Calculated properties

G0W0 with spin-orbit coupling gives Ba3 P2 S8 (P3̄m1) a calculated VBM–CBM gap of 3.74 eV. r2SCAN+rVV10 gives Br2 I2 Se3 (P1̄) a crystal lattice energy of 254.0 kJ mol⁻¹. r2SCAN+U gives CoPtF₆ (cobalt platinum fluoride) (R3̄) a maximum local moment m_max of 2.64 μB, a volume magnetization μ0M of 0.35 T and a magnetic energy difference ΔE = E_other − EFM (lowest-energy other order) of 1 meV per magnetic atom. PBE gives CdI₂ (cadmium iodide) (P4₂/nmc) a calculated VBM–CBM gap of 2.27 eV. In the lab, CdI2 (phase not stated) shows a band gap of 3.1 eV (bulk). r2SCAN+U predicts that MnWCl₅ (manganese tungsten chloride) (P6̄) has a magnetization M of 1.14 μB/atom. r2SCAN gives the Ba-Pt-Zn compound BaPtZn (P6₃/mmc) a cell volume per atom of 26.1 Å³/atom. r2SCAN+rVV10 predicts that Ac1 Cl2 F1 (P6₃/mmc) has a ρ of 5.13 g/cc, a formation energy with respect to competing phases of 46 meV atom⁻¹ and a cohesive energy per atom of 5.28 eV atom⁻¹. r2SCAN gives LaMnSi₃ (lanthanum manganese silicide) (I4mm) a magnetization M of 0.47 μB/atom. HSE06 gives Cs1 P2 S6 Sb1 (P2₁) a calculated VBM–CBM gap of 3.12 eV. HSE06 predicts that Ba₃ZnO₄ (barium zinc oxide) (R3̄c) has a calculated minimum direct energy gap of 3.50 eV. diffusion Monte Carlo on cohesion (with LDA's fixed nodes) gives LiAlB₁₄ (lithium aluminum boride) (Imma) a DMC atomization energy per atom of 5.77 eV atom⁻¹. HSE06 gives Th2AsON (P2/m) a ΔEf of -2.43 eV atom⁻¹.